Computed values

formula  space group  method  average first-shell bond length around the Se site [angstrom]
BiAu3Se4  C2/m, No. 12  r²SCAN  2.761
MoBa3Se6  C2/m, No. 12  GGA-PBEsol  2.524
NbTaSe5  Pm, No. 6  r²SCAN  2.545
SrSe4  C2/c, No. 15  GGA-PBEsol  2.479
BiSbSe3  Cc, No. 9  GGA-PBEsol  2.823
Ag2SrSe2  C2/c, No. 15  HSE  2.663
CaSeF  C2/m, No. 12  HSE  2.370
WSrBa2Se6  C2/m, No. 12  HSE  2.506